DFT results

| crystal | method | shortest Ca-O distance (centre to ligand) [Å] | longest Ca-O distance (centre to ligand) [Å] | intrinsic atomic orbital charge on the central Ca [e] | Bader charge on the central Ca [e] | distance between the two central atoms [Å] |
|---|---|---|---|---|---|---|
| gaseous [Ca(OH)2]2 | PBE0-D3(BJ) | 2.017 | 2.231 | 1.86 | 1.64 | 3.406 |